We ran GFN1-xTB (tight binding) on tetragonal Y3Si6N11 [P4bm] (-1% [001] uniaxial strain) and found that its theoretical smallest valence-to-conduction band gap at the same k-point is 0.539 eV.

When orthorhombic cesium copper iodide (CsCu2I3) [Cmcm] (+2.25% biaxial (010) strain at constant perpendicular cell length) is calculated with DFT-r2SCAN, the hole effective mass mh* harmonically averaged over directions is 1.763 m0.